DFT results

r2SCAN+rVV10 predicts that initially clean Ta(110) after adsorption of 6.5 O atoms per nm² (0.92 nm² supercell) (remark: from a provisional projection) has a mean O-Ta ICOHP for added O bonded to 3 Ta of -4.78 eV and a mean oxygen–tantalum bond order (ICOBI) for added oxygen bound to 3 Ta of 0.58.